tetragonal Rh<sub>2</sub>CoAl<sub>3</sub> intermetallic (space group P4/mmm, no. 123); LDA (VWN); density of states within about 0.2 eV of the Fermi level 0.336 states/eV per atom; largest spin moment on one atom 0.000 μB
tetragonal Ag<sub>5</sub>Sn<sub>2</sub> intermetallic (space group P4/mmm, no. 123); r2SCAN (remark: doubtful: it relaxed to a cell whose proportions differ from the given one's by over 8%); density of states within about 0.2 eV of the Fermi level 0.310 states/eV per atom
cubic YMgAl<sub>4</sub> intermetallic (space group F-43m, no. 216); HSE12s; density of states within about 0.2 eV of the Fermi level 0.503 states/eV per atom
orthorhombic Zr<sub>3</sub>GaN (zirconium gallium nitride) (space group Cmcm, no. 63), uniaxial strain ∥ [001]: -1%; AM05; density of states within about 0.2 eV of the Fermi level 0.605 states/eV per atom
monoclinic MnCoPd<sub>2</sub> intermetallic (space group C2/m, no. 12), constrained to the MnCoNi<sub>2</sub> lattice; r2SCAN; density of states within about 0.2 eV of the Fermi level 0.699 states/eV per atom; mean Fermi velocity 3.834 10⁵ m/s; spin polarisation near the Fermi level -17.07 %; largest spin moment on one atom 3.441 μB
monoclinic Ta<sub>2</sub>Te<sub>3</sub> (tantalum telluride) (space group C2/m, no. 12); r2SCAN+D3(BJ); density of states within about 0.2 eV of the Fermi level 0.334 states/eV per atom
monoclinic TiMn<sub>2</sub>S<sub>6</sub> (titanium manganese sulfide) (space group C2/m, no. 12), 2 GPa; LDA; density of states within about 0.2 eV of the Fermi level 0.417 states/eV per atom; spin polarisation near the Fermi level -23.73 %; largest spin moment on one atom 2.548 μB
tetragonal Zr<sub>5</sub>Mn<sub>4</sub>Ru intermetallic (space group P4/mmm, no. 123), constrained to the Nb<sub>5</sub>Mn<sub>4</sub>Ru lattice; LDA (remark: doubtful); density of states within about 0.2 eV of the Fermi level 0.988 states/eV per atom